Computed values

Li7Mn5O12 (P-1) | r2SCAN+U | largest spin moment within a sphere 3.29 μB
FePt$_2$Cu (I4/mmm) | r2SCAN | sizes of spin moments (with spin-orbit coupling, Fe) 3.43 μB | sizes of spin moments (with spin-orbit coupling, Pt) 0.33 μB | net spin moment (with spin-orbit coupling) 4.01 μB per formula unit